Formula & Symmetry & Case & Functional & Remark & Result \\
\hline
YPdP & P63/mmc & (0001) in-plane biaxial strain of +3%, no out-of-plane cell relaxation & OFR2 & doubtful: the average over energy may be far from the value at the Fermi level itself, and can even change the other way & near-Fermi-level density of states (DOS, window half-width ≈ 0.2 eV) 0.330 states/eV per atom \\
LuSi & Cmcm & - & SCAN & - & near-Fermi-level density of states (DOS, window half-width ≈ 0.2 eV) 0.422 states/eV per atom; average Fermi velocity 5.327 10⁵ m/s \\
W4Ti3 & R3m & - & r²SCAN+D3(BJ)-ATM+SOC & - & near-Fermi-level density of states (DOS, window half-width ≈ 0.2 eV) 0.932 states/eV per atom \\
YSi2 & P6/mmm & +2.4% shear strain between [0001] and [1-100] & DFT (PBEsol) & - & near-Fermi-level density of states (DOS, window half-width ≈ 0.2 eV) 0.577 states/eV per atom; average Fermi velocity 6.969 10⁵ m/s; energy relative to the unstrained structure 1.601 meV atom⁻¹; shear stress τ 1.206 GPa \\
TiRu3 & Pm-3m & - & rSCAN & - & near-Fermi-level density of states (DOS, window half-width ≈ 0.2 eV) 1.096 states/eV per atom; average Fermi velocity 4.583 10⁵ m/s \\
ZrNi2Si2 & I4/mmm & - & rSCAN & - & near-Fermi-level density of states (DOS, window half-width ≈ 0.2 eV) 0.543 states/eV per atom \\
D0a MoNi3 & - & - & HSE06 hybrid DFT & - & near-Fermi-level density of states (DOS, window half-width ≈ 0.2 eV) 0.458 states/eV per atom \\
ordered CdSe0.6Te0.4 & C2/m & - & r2SCAN meta-GGA & - & near-Fermi-level density of states (DOS, window half-width ≈ 0.2 eV) 0.161 states/eV per atom \\
Zr6FeIn2 & P-62m & - & DFT-LDA & - & near-Fermi-level density of states (DOS, window half-width ≈ 0.2 eV) 1.240 states/eV per atom \\
InCu2SiS4 & I-42m & - & r2SCAN meta-GGA & - & near-Fermi-level density of states (DOS, window half-width ≈ 0.2 eV) 0.241 states/eV per atom \\
VPdNi2Ge2 & P4mm & at 10 gigapascals & DFT-LDA & - & near-Fermi-level density of states (DOS, window half-width ≈ 0.2 eV) 0.868 states/eV per atom \\
LaAuSn & P63/mmc & - & DFT-LDA & - & near-Fermi-level density of states (DOS, window half-width ≈ 0.2 eV) 0.417 states/eV per atom \\